white tin (tin), (001) biaxial strain, ε = +2%
functional: PW91
density of states within about 0.2 eV of the Fermi level: 0.531 states/eV per atom
mean Fermi velocity: 12.10 10⁵ m/s
energy relative to the unstrained cell: 7.002 meV/atom
mean in-plane stress, positive in tension: 1.773 GPa

KLaTi₂O₆ in No. 123
functional: DFT-r2SCAN
remark: doubtful
mean electron effective mass: 0.66 electron masses